Computed values

Within r²SCAN+SOC, the Ta<sub>Ti</sub> defect (14-fold site) in tetragonal Ti<sub>2</sub>Ni<sub>2</sub>Cu<sub>2</sub>InAl in P-4m2 (substitution level 1/8) (remark: doubtful: it includes the strain energy of another functional's geometry) is found to have a substitution energy of 0.8 eV.

Within AM05, the Mg<sub>Ti</sub> defect in cubic TiWMn<sub>4</sub> in F-43m (substitution level 1/4) (remark: doubtful: it includes the strain energy of another functional's geometry) is found to have a substitution energy of 1.5 eV.

Within r²SCAN+rVV10, In substituting for Al in Cr4AlB6 in Cmmm (1 in 4) is found to have a substitution energy of 2.1 eV.

Within GGA-PBEsol, the Zr<sub>V</sub> defect in tetragonal V<sub>4</sub>Cr<sub>3</sub>Ir in P4/mmm (substitution level 1/16) is found to have a substitution energy of 1.2 eV.

The Sn<sub>Nb</sub> defect in monoclinic SrAlNbO<sub>5</sub> in C2/c (substitution level 1/4) was studied in HSE06 (remark: doubtful: it includes the strain energy of another functional's geometry), where its substitution energy equals 7.2 eV.

The Li<sub>Zn</sub> defect in tetragonal SrAgZnSi<sub>2</sub> in I-4m2 (substitution level 1/5) was studied in GGA-PBEsol, where its substitution energy equals -0.2 eV.

Sb substituting for P in BeGePAs in Cc (1 in 8) was studied in r²SCAN+D3(BJ), where its substitution energy equals 1.2 eV.

Cu substituting for Pt (site 3 of 4) in MoPt9In2 in P4/mmm (1 in 18) was studied in HSE06 (remark: doubtful: it includes the strain energy of another functional's geometry), where its substitution energy equals 0.2 eV.

Within rVV10, the P<sub>S</sub> defect in trigonal SnPt<sub>2</sub>SSe<sub>5</sub> in P3m1 (substitution level 1/4) is found to have a substitution energy of 0.6 eV.

Within GGA-PBEsol, the Hf<sub>Ti</sub> defect in tetragonal TiZn in P4/mmm (substitution level 1/16) is found to have a substitution energy of 0.2 eV.

The Cd<sub>Mg</sub> defect in tetragonal Mg<sub>2</sub>TaPt<sub>3</sub> in P4/mmm (substitution level 1/8) was studied in SCAN+rVV10 (remark: doubtful: it includes the strain energy of another functional's geometry), where its substitution energy equals 1.3 eV.

The Al<sub>Ge</sub> defect (site 2 of 3) in tetragonal SnGe<sub>6</sub>Si in I-4 (substitution level 1/24) was studied in LDA (remark: doubtful: it includes the strain energy of another functional's geometry), where its substitution energy equals 0.3 eV.

La substituting for Ba in Ba2Au4Ga3Sb in C222 (1 in 6) was studied in LDA (remark: doubtful: it includes the strain energy of another functional's geometry), where its substitution energy equals -0.2 eV.

The Fe<sub>Co</sub> defect in tetragonal NbIr<sub>2</sub>Co in P4/mmm (substitution level 1/8) was studied in PET-OMat-S (machine-learned potential), where its substitution energy equals 0.1 eV.

Within MS2, the Cd<sub>Mg</sub> defect (next to 12 Mg) in cubic Mg<sub>7</sub>Sb in Fm-3m (substitution level 1/28) (remark: doubtful: it includes the strain energy of another functional's geometry) is found to have a substitution energy of -0.3 eV.

Within GGA-PBEsol, W substituting for Ti (10-fold site) in Ti3Cu4 in I4/mmm (1 in 15) is found to have a substitution energy of 1.5 eV.